DD-PBE0 on HSE06 geometries run on alpha-GaN, Au_{i} center, charge +2, spin 1/2, about Cs symmetry, nucleus: Ga with 4 N at 1.89 to 1.93 Å, 1.89 Å from the atom with the most spin, mean of 2 alike (remark: the isotropic part lacks core polarization) finished: isotropic ⁶⁹Ga hyperfine coupling a = -74.0 MHz, axial ⁶⁹Ga hyperfine coupling b (A∥ = a + 2b) = 0.96 MHz
HSE06 run on β-Ga2O3 (C2/m, no. 12), C_{O}–Be_{Ga} pair, charge 0, spin 1/2, on the Ga site with 4 O at a mean 1.84 Å and the O site with 3 Ga at a mean 1.87 Å, about C1 symmetry, nucleus: Ga with 4 O at 1.92 to 2.19 Å and 1 C at 1.99 Å, 1.99 Å from the atom with the most spin (remark: this charge is never the stable one; the isotropic part lacks core polarization) finished: isotropic ⁶⁹Ga hyperfine coupling a = -69.6 MHz, axial ⁶⁹Ga hyperfine coupling b (A∥ = a + 2b) = 5.84 MHz